Q: What does DFT-PBEsol give for RbLaHf2S6 in No. 123?
A: The D_calc is 5.406 g/cm³, the average nearest-neighbor distance ⟨d_NN⟩ is 2.646 angstrom, the a-axis length is 4.921 angstrom, the lattice constant c is 9.816 angstrom and the average distance from the Hf site to its 6 nearest neighbors is 2.475 angstrom.

Task: estimate the SevenNet-0 (machine-learned potential) result for MnZnSb2O7 in C2 (+1.6% uniaxial strain along [010], other dimensions held).
Answer: strain-induced change in total energy 0.844 meV per atom and uniaxial stress (tension positive) 1.121 GPa

Task: estimate the PBE0@PBE result for SnMgO2 in No. 11 (ε_biax = -1.5% in the (001) plane, all other strains zero).
Answer: calculated lowest direct bandgap 3.754 eV

Q: What does DFT (LDA) give for InGa2PAs2 in No. 44 (-2% (001) biaxial strain)?
A: The V/N is 22.7 Å³/atom.